Compound, Space group, Theory, Remark, Enthalpy of mixing ΔH_mix from the C2/m end members ThSe2Cl2 and LaSe2Cl2 [meV per atom]
LaThSe4Cl4, "C2, No. 5", r2SCAN+D3(BJ), doubtful: the cell and its end members may not have kept one structure, -17.45